Computed values

ωB97M-V//ωB97X-D3(BJ) run on gas-phase bond cleavage in SiF2Br2⁻ yielding SiFBr2 + F⁻ (remark: not checked against measurements) finished: dissociation energy (T = 0 K) = 4.18 eV
ωB97M-V//ωB97X-D3(BJ) run on RhFCl⁺ → Cl⁺ + RhF in the gas phase (remark: not checked against measurements; a ground state's spin is unsure) finished: dissociation energy (T = 0 K) = 5.81 eV
ωB97M-V//ωB97X-D3(BJ) run on gas-phase dissociation ZrF2(NMe2)2⁺ → ZrF(NMe2)2⁺ + F (remark: not checked against measurements) finished: dissociation energy (T = 0 K) = 4.91 eV
ωB97M-V//ωB97X-D3(BJ) run on unimolecular decomposition NbO2Br⁻ → O + NbOBr⁻ in vacuum (remark: not checked against measurements) finished: dissociation energy (T = 0 K) = 7.37 eV
ωB97M-V//ωB97X-D3(BJ) run on gas-phase dissociation EtCOOH⁺ → CH3CH2CO⁺ + OH, parent molecule: propionic acid (remark: not checked against measurements) finished: dissociation energy (T = 0 K) = 1.13 eV
ωB97M-V//ωB97X-D3(BJ) run on the gas-phase dissociation ZrFCl3⁺ → ZrCl3⁺ + F (remark: not checked against measurements) finished: dissociation energy (T = 0 K) = 3.01 eV
ωB97M-V//ωB97X-D3(BJ) run on splitting of a free, rearranged CrOCl4⁺ ion into neutral CrCl4 and a singly charged oxygen cation (remark: not checked against measurements; the double hybrid and the other functionals disagree) finished: dissociation energy (T = 0 K) = 6.21 eV
ωB97M-V//ωB97X-D3(BJ) run on MoOCl⁺ → O⁺ + MoCl in the gas phase (remark: not checked against measurements) finished: dissociation energy (T = 0 K) = 11.58 eV
ωB97M-V//ωB97X-D3(BJ) run on gas-phase dissociation Mg(iPr)Cl⁺ → MgCl + iPr⁺ (remark: not checked against measurements) finished: dissociation energy (T = 0 K) = 1.45 eV
ωB97M-V//ωB97X-D3(BJ) run on gas-phase dissociation NbO(OMe)3⁻ → NbO(OMe)2⁻ + OCH3 (remark: not checked against measurements) finished: dissociation energy (T = 0 K) = 3.72 eV
ωB97M-V//ωB97X-D3(BJ) run on gas-phase dissociation InMe2(OH2)⁻ (in loosely held pieces) → InMe2⁻ + H2O (remark: not checked against measurements) finished: dissociation energy (T = 0 K) = 0.41 eV
ωB97M-V//ωB97X-D3(BJ) run on gas-phase dissociation ZrCl3(OtBu)⁻ → ZrCl3 + OtBu⁻ (remark: not checked against measurements) finished: dissociation energy (T = 0 K) = 4.37 eV
ωB97M-V//ωB97X-D3(BJ) run on gas-phase dissociation AlH(OMe)2⁺ → Al(OMe)2⁺ + H (remark: not checked against measurements) finished: dissociation energy (T = 0 K) = 0.74 eV
ωB97M-V//ωB97X-D3(BJ) run on gas-phase dissociation GeCl3(OMe)⁺ → GeCl2(OMe) + Cl⁺ (remark: not checked against measurements) finished: dissociation energy (T = 0 K) = 6.61 eV
ωB97M-V//ωB97X-D3(BJ) run on gas-phase dissociation In(allyl)⁺ → In⁺ + allyl (remark: not checked against measurements) finished: dissociation energy (T = 0 K) = 0.74 eV
ωB97M-V//ωB97X-D3(BJ) run on gas-phase dissociation WCp(CO)2(NO)⁺ → W(CO)2(NO) + Cp⁺ (remark: not checked against measurements) finished: dissociation energy (T = 0 K) = 6.72 eV
ωB97M-V//ωB97X-D3(BJ) run on reaction BH2(NH2)⁺(g) → BH2(g) + NH2⁺(g) (remark: not checked against measurements) finished: dissociation energy (T = 0 K) = 6.79 eV
ωB97M-V//ωB97X-D3(BJ) run on gas-phase dissociation YCl2(OiPr)⁺ → YCl(OiPr)⁺ + Cl (remark: not checked against measurements) finished: dissociation energy (T = 0 K) = 1.80 eV
ωB97M-V//ωB97X-D3(BJ) run on the gas-phase dissociation InMeF2⁺ → InF2 + CH3⁺ (remark: not checked against measurements) finished: dissociation energy (T = 0 K) = 1.95 eV
ωB97M-V//ωB97X-D3(BJ) run on the gas-phase dissociation GeMe2I2⁺ (rearranged) → GeMe2I⁺ + I (remark: not checked against measurements) finished: dissociation energy (T = 0 K) = 0.87 eV
ωB97M-V//ωB97X-D3(BJ) run on gas-phase dissociation SnMe⁻ → Sn⁻ + CH3 (remark: not checked against measurements) finished: dissociation energy (T = 0 K) = 1.97 eV
ωB97M-V//ωB97X-D3(BJ) run on gas-phase dissociation P(OEt)2⁻ → P(OEt)⁻ + OEt (remark: not checked against measurements; a structure keeps a stray imaginary mode) finished: dissociation energy (T = 0 K) = 3.50 eV
ωB97M-V//ωB97X-D3(BJ) run on the gas-phase dissociation SiH3(Me-amd)⁻ → SiH2(Me-amd)⁻ + H, Me-amd: N,N'-dimethylacetamidinato (remark: not checked against measurements; the ion is at best metastable; a dipole-bound anion wouldn't show in this basis) finished: dissociation energy (T = 0 K) = 1.56 eV
ωB97M-V//ωB97X-D3(BJ) run on gas-phase cleavage of the parent ion NbO(OH)⁺ into the fragment ion Nb(OH)⁺ and atomic O (remark: not checked against measurements) finished: dissociation energy (T = 0 K) = 6.55 eV